Simulation summary

With r²SCAN, we obtain for PdPtAu (P4/nmm) a magnetic moment of 0.00 μB per atom.

With r²SCAN, we obtain for ZrTa2ReOs2 (No. 164) a formation energy of -0.46 eV per atom.

With GGA-PBE, we obtain for CsTl (I4/mmm) a volume of 61.1 Å³ per atom.

With r²SCAN, we obtain for GdZn2 (Imma) a formation energy of -0.40 eV per atom.

Calculations on LiCaP (No. 216) with r²SCAN yield a volume of 19.0 Å³ per atom.

With r²SCAN, we obtain for ScCrO4 (No. 141) a bulk modulus of 162 GPa.

With GGA-PBE, we obtain for LaPt (No. 225) a magnetic moment of 0.00 μB per atom.

With HSE, we obtain for Cs2AlHF4 (No. 123) a computed least direct gap of 6.28 eV.

Calculations on ZrNi2Be3 (No. 191) with r²SCAN yield a bulk modulus of 163 GPa.

Calculations on Ir2Si (No. 62) (compare: mixture) with GGA-PBEsol yield a volume in PBEsol of 13.34 Å³ per atom and a formation energy in PBEsol of -0.509 eV per atom.

With r²SCAN, we obtain for Na3Co2O6 (Fdd2) a formation energy of -1.32 eV per atom.

Calculations on PbW3O9 (P6/mmm) (ion: Pb, by: vacancy, directions: 1) with a learned potential (on structures that it relaxed and DFT didn't) yield a migration barrier for Pb by vacancies, by a learned potential of 0.29 eV.